[optB88-vdW//rev-vdW-DF2] Mo(NH)(CO)₂* → Mo(NH)(CO)* + CO* on the Mo/N-terminated β-Mo₂N(001) surface (remark: the same calculation in rev-vdW-DF2 missed its lab check): activation barrier from the adsorbed reactant = 0.52 eV
[HISS] alpha-alumina, interstitial Ir atom (Irᵢ), N↑ − N↓ equivalent to 1 μB at q = +2 and 0 μB at q = +1 (remark: such values missed their lab check): emission width at 0 K (electron capture at charge +2) = 0.62 eV, emission width at 0 K (hole capture at charge +1) = 0.67 eV
[ωB97X-D3(BJ)] the gas-phase abstraction WH2Cp2 + OH → WHCp2 + H2O: Hirshfeld charge on the W in the first product = 0.20 e, O-H distance (new bond in the second product) = 0.96 Å, O-H Mayer bond order (new bond in the second product) = 1.00, Hirshfeld charge on the O in the second product = -0.33 e
[HSE06] oxygen vacancy occupied by one hydrogen atom in low-density amorphous InGaZnO₄ (ρ = 5.24 g/cm³) (remark: a learned potential made the glass; not checked against measurements; the RPA puts such levels lower in energy; some of its traps are shallow in r2SCAN, and may ionise in a larger cell): standard deviation over sites of the transition level (+1/-1) = 0.24 eV, standard deviation over sites of the transition level (+1/-1, after any downhill hop at each charge) = 0.24 eV
[r2SCAN+rVV10 with PBEsol's Born charges and ε∞] anatase TiO2 with 2 Ga for Ti and 1 Mo for Ti in 8 formula units, lowest arrangement found, stress-free, space group Cm, the ideal anatase cell's axes a ≤ b, single domain at 0 K and fixed strain (remark: this method missed its lab check): mean static permittivity = 35.0, static permittivity along a = 40.0, static permittivity along b = 42.4, static permittivity along c = 22.5
[transition-state theory on rev-vdW-DF2//r2SCAN+rVV10] otherwise clean Si(001) 2×1 surface with one P atom in the nearest equivalent outermost-layer site not bonded to the site, reaction GeH3* → GeH2* + H* (decomposition of an adsorbed fragment; the group's H moves to a surface Si atom that is three or more bonds from its site, and its Ge atom bonds to a surface P atom that is two bonds from its site) at the two atoms of one dimer (Si-GeH3 and Si-H), 2.36 nm² supercell (remark: r2SCAN+rVV10 missed its lab check on barriers; a bare dimer is flat rather than buckled in some state; a spin crossing wasn't calculated; a structure isn't fully relaxed; its electronic state is in doubt): log10 of the rate constant of crossing the barrier in s⁻¹ (400 °C) = 7.7, log10 of the rate constant of crossing the barrier in s⁻¹ (600 °C) = 8.8, log10 of the rate constant of crossing the barrier in s⁻¹ (800 °C) = 9.5, log10 of the rate constant of crossing the barrier in s⁻¹ (1000 °C) = 10.0
[optB88-vdW//rev-vdW-DF2] reaction Ti(N(CH3)2)2(NH2)Cl* → Ti(N(CH3)2)2(NH2)* + Cl* on N/Ti-terminated TiN(100) (remark: this method puts whole depositions too far uphill): reaction energy (each species adsorbed separately) = 1.10 eV
[PBEsol on HSE06 geometries] c-silicon, defect pair of a substitutional Au atom and an interstitial H atom (Au_Si–Hᵢ), charge 0, spin 1, about Cs symmetry, nucleus: Si with 4 Si at 2.36 to 2.37 Å, 6.01 Å from the atom with the most spin, mean of 2 alike (remark: the ground state is unsure): net spin on the atom (in its Voronoi cell) = 0.032 electrons
[DD-RSH-CAM] hafnium oxide (Pca2₁), substitutional Sr on the Hf site (SrHf) (remark: a further charge may be stable): highest stable charge = 2 e, lowest stable charge = -2 e
[RPBE//rev-vdW-DF2] reaction Rh(CH2CHCH2)3(g) + 21/2 H2(g) → Rh(s) + 9 CH4(g) (remark: this method missed its lab check, putting depositions too far uphill): electronic reaction energy = -11.50 eV, reaction free energy with each gas at 1 bar (200 °C) = -9.00 eV, reaction free energy with each gas at 1 bar (300 °C) = -8.79 eV, reaction free energy with each gas at 1 bar (400 °C) = -8.55 eV
[optB88-vdW//rev-vdW-DF2] the reaction COH* → CO* + H* on Si-terminated CoSi2(111) (remark: the same calculation in rev-vdW-DF2 missed its lab check): activation barrier from the adsorbed reactant = 0.53 eV
[r2SCAN+rVV10] O3 adsorbed on β-Si3N4(0001) with 6.0 F and 6.0 NH per nm², coverage 0.67 per nm², intact (remark: the gap nearly closes, so it's sensitive to the cell and method): deformation energy of the surface = 0.01 eV, deformation energy of the adsorbate = 0.00 eV, interaction energy of the deformed adsorbate and surface = -0.36 eV, nonlocal dispersion term of the adsorption energy = -0.15 eV, zero-point energy change on adsorption = 0.02 eV, highest harmonic wavenumber of the adsorbate = 1175 cm-1